First-principles data

[DD-PBE0 on HSE06 geometries] o-HfO₂ [Pca2₁, #29], C-F pair (C_O–F_O), charge +2, spin 1/2, on the O site with 3 Hf at a mean 2.10 Å and the O site with 3 Hf at a mean 2.10 Å, about C1 symmetry, nucleus: O with 1 C at 1.43 Å and 2 Hf at 2.06 to 2.19 Å, 1.43 Å from the atom with the most spin (remark: the electron may be partly the host's own): isotropic ¹⁷O hyperfine coupling a = -15.8 MHz, axial ¹⁷O hyperfine coupling b (A∥ = a + 2b) = -23.2 MHz, quadrupole coupling eQVzz/h of ¹⁷O = -6.84 MHz, net spin on the atom (in its Voronoi cell) = 0.133 electrons
[PBEsol on HSE06 geometries] rutile GeO2 [P42/mnm], As on Ge's site next to a vacancy of Ge, charge -2, spin 1/2, about C1 symmetry, nucleus: O with 3 Ge at 1.87 to 1.91 Å, 2.67 Å from the atom with the most spin: isotropic ¹⁷O hyperfine coupling a = 0.12 MHz, axial ¹⁷O hyperfine coupling b (A∥ = a + 2b) = -4.92 MHz, quadrupole coupling eQVzz/h of ¹⁷O = 7.05 MHz, net spin on the atom (in its Voronoi cell) = 0.028 electrons
[HSE06] rutile SnO₂, Tc-on-Sn substitution, charge 0, spin 3/2, about D2h symmetry, nucleus: O with 1 Tc at 2.03 Å and 2 Sn at 2.07 Å, 2.03 Å from the atom with the most spin, mean of 2 alike: isotropic ¹⁷O hyperfine coupling a = 1.16 MHz, axial ¹⁷O hyperfine coupling b (A∥ = a + 2b) = -2.39 MHz, quadrupole coupling eQVzz/h of ¹⁷O = 6.44 MHz, field-gradient asymmetry η = 0.09, net spin on the atom (in its Voronoi cell) = 0.070 electrons, net p spin on the atom (in its PAW sphere) = 0.029 electrons
[DD-PBE0 on HSE06 geometries] alpha-quartz SiO₂, Re-on-Si substitution, charge +1, spin 1, about C2 symmetry, nucleus: O with 1 Si at 1.66 Å and 1 Re at 1.83 Å, 1.83 Å from the atom with the most spin, mean of 2 alike: isotropic ¹⁷O hyperfine coupling a = -7.96 MHz, axial ¹⁷O hyperfine coupling b (A∥ = a + 2b) = 7.45 MHz, quadrupole coupling eQVzz/h of ¹⁷O = -5.67 MHz, net spin on the atom (in its Voronoi cell) = 0.154 electrons